Computed values

At the r²SCAN level, Pd5K2Se6 [P-3m1] (element: Pd) shows an average screening contribution to the Pd 3d5/2 shift of 0.53 eV.
According to r²SCAN, BiPdTh [F-43m] (element: Pd) has an average screening contribution to the Pd 3d5/2 shift of 0.77 eV.